Within DFT (PBEsol), a neutral O interstitial in Ag5CuSn2 in Pmm2 (32-atom cell) is found to have a maximum atomic displacement in the host lattice of 0.449 Å.
Within DFT (PBE), a (1 1 0)-oriented surface of tetragonal TiTaRu2 in #123 (slab thickness = 8.8 Å) is found to have a DOS within ~0.2 eV of E_F of 0.725 states/eV per atom.
The (110) surface of K2Se3 in Cmc21 (6.0 Å film) was studied in HSE06@PBE, where its ionization potential (IP) equals 4.76 eV.
A (0 1 0)-oriented surface of monoclinic AlB3N3P in #8 (slab thickness = 5.6 Å) was studied in DFT (PBEsol), where its electron affinity (EA) equals 3.73 eV.
Within DFT (LDA), antiperovskite Ca3SnO (remark: doubtful) is found to have a longitudinal sound velocity v_l (polycrystalline) of 5.841 km/s, a shear sound speed (polycrystalline) of 3.651 km/s and an elastic Debye temperature θ_D of 434.3 K.
Within optB86b-vdW, a neutral Ge vacancy (V_Ge) (site 1 of 2) in tetragonal SiGe5N8 in #82 (pure-element reservoirs, 28-atom supercell) (remark: doubtful: it includes the strain energy of another functional's geometry) is found to have a ΔE_f of 7.99 eV.
A nanosheet of hexagonal Ga2SeS in #186 (N = 2 layers) was studied in PBE+D3(BJ), where its average nearest-neighbor distance ⟨d_NN⟩ equals 2.419 Å, its z_max − z_min of the atomic positions equals 12.62 Å and its mean interlayer distance equals 7.879 Å.
An I-for-Te substitution (I_Te) in trigonal Sn2S3Te in #156 (site fraction 1/4) was studied in PBE+D3(BJ), where its DOS within ~0.4 eV of E_F equals 0.265 states/eV per atom.
Within HSE03, orthorhombic CoSbO4 in #74 is found to have a computed min. direct gap of 3.408 eV.
Within DFT (PBE), orthorhombic GeSc2Se2Te2 in #44 is found to have a cell volume per atom of 26.7 Å³ per atom.
Within DFT (PBEsol), monoclinic W3MoSe4Te3S in #6 (remark: doubtful: it includes the strain energy of another functional's geometry) is found to have a ΔH_mix relative to W3MoSe4Te4 (Pm) and W3MoSe4S4 (Pm) of 15.74 meV/atom.
Within PET-OMat-S (machine-learned potential), a Zn-for-Co substitution (Zn_Co) in B20 CoGe (site fraction 1/16) is found to have a substitution energy E_sub of 1.49 eV.
monoclinic ZrTi3O8 in #6 was studied in GW (G₀W₀@PBE), where its computed bandgap energy equals 5.12 eV.
A neutral Al vacancy (V_Al) (site 2 of 3) in rhombohedral GaAl3O6 in #146 (supercell size: 40 atoms) was studied in DFT (PBEsol), where its total spin magnetic moment of the cell equals 2.999 μ_B and its maximum site-projected spin moment equals 0.336 μ_B.
Within PET-OMat-S (machine-learned potential), ZrTiGe2Si2 in F222 is found to have a bulk elastic modulus of 116 GPa.
SnGe4 in C2/m was studied in DFT (r2SCAN) (remark: doubtful), where its DOS within ~0.2 eV of E_F equals 0.022 states/eV per atom.